crystal, symmetry, case, method, remark, result
InGaZnO4 with an amorphous structure, -, "O atom (bonded to 1 In, 2 Ga and 1 Zn; 3.29 Å from the defect) at an O vacancy holding one H (charge -1; as H on metal; the missing O was bonded to 2 In and 1 Ga; nearest metals Ga at 2.1 Å, Ga at 2.3 Å, In at 2.6 Å, In at 2.8 Å and In at 3.5 Å)", r2SCAN, "not checked against measurements; a learned potential made the glass; it may ionize in a larger cell; metals trap two of the electrons, and in HSE06 such forms are almost never as stable as charge +1; without the cell's charged background, about 0.2 eV higher per unit of positive charge; with the core hole its sign may differ", initial-state O 1s core-level shift (CLS) from the mean O binding energy in the defect-free film -0.04 eV; initial-state O 1s core-level binding energy shift relative to the same atom in the defect-free structure 0.03 eV
a-In–Ga–Zn–O with cation ratio In:Ga:Zn = 5:1:6, -, "In atom (bonded to 5 O; 2.88 Å from the defect) at interstitial H (charge +1; as a hydroxyl; nearest metals Zn at 2.6 Å, In at 2.7 Å, In at 2.7 Å, In at 2.9 Å and Zn at 2.9 Å)", HSE06 on r²SCAN geometries, "such values missed their lab check, which had only other elements; a learned potential made the glass", indium-115 quadrupolar coupling C_Q -229 MHz
β-Ga2O3, C2/m, "Ni on Ga's site, in its lowest form at each charge", r2SCAN, not checked against measurements, "lowest of the three principal elastic dipole components, charge +1, Fermi level pinned to the VBM (positive = lattice dilation) -6.3 eV; intermediate principal component of the defect elastic dipole in charge state +1, Fermi energy at the valence-band maximum, positive for a defect that expands the host -5.5 eV; P_max(q = +1, EF = E_VBM), largest eigenvalue of the elastic dipole tensor (positive = expansion) -4.3 eV"
the reaction CH3O* + NH3* → CH3OH* + NH2* on N-terminated ε-TaN(10-11), -, -, optB88-vdW//rev-vdW-DF2, not checked against measurements, reaction energy with each species adsorbed separately 0.58 eV